Computed values

Ta diffusion along the [1-210] symmetric tilt boundary with a (10-12) boundary plane in hcp Ru | GGA-PBEsol (remark: the same calculation in r2SCAN missed its lab check) | Q along [1-210] (formation + migration): 4.16 eV | Q along [10-1-1] (formation + migration): 4.72 eV | minimum activation energy over directions, referenced to bulk diffusion: -1.20 eV | minimum Q_gb plus segregation energy, relative to lattice diffusion: -1.76 eV
O diffusion along the Σ9 (114)[1-10] symmetric tilt grain boundary in bcc W | r2SCAN meta-GGA (remark: this method missed its lab check) | Q along [1-10] (formation + migration): 0.99 eV | Q along [22-1] (formation + migration): 3.11 eV | minimum activation energy over directions, referenced to bulk diffusion: 0.83 eV | minimum Q_gb plus segregation energy, relative to lattice diffusion: -2.31 eV
grain-boundary diffusion of Hf along the Σ11 (113)[1-10] symmetric tilt boundary of fcc Ir | RPBE (remark: the same calculation in r2SCAN missed its lab check) | Q along [1-10] (formation + migration): 2.71 eV | Q along [33-2] (formation + migration): 3.57 eV | minimum activation energy over directions, referenced to bulk diffusion: -1.20 eV | minimum Q_gb plus segregation energy, relative to lattice diffusion: -1.51 eV
calcium diffusion in the Rh lattice | r2SCAN meta-GGA (remark: this method missed its lab check) | Q (formation + migration): 3.16 eV